Simulation summary

At the r²SCAN+rVV10 level, PbTi2SnO6 (space group P4mm) shows a formation energy of -2.56 eV per atom.